First-principles data

When a freestanding nanowire (growth direction [0001], diameter 0.43 nm) of Cu2Al3 intermetallic (P-3m1, #164) (longitudinal transport at 300 K, one 5-atom Al3Cu2 unit per period) is calculated with PBEsol on rescaled r2SCAN geometries (remark: not checked against measurements), the G_ball is 1.98 G₀, the ballistic conductance per unit cross-sectional area is 1.05 ×10¹⁵ S/m², the ratio of ballistic conductance per cross-sectional area to that of the bulk is 1.84 and the (σ/τ)/(σ/τ)_bulk at equal constant τ is 1.04.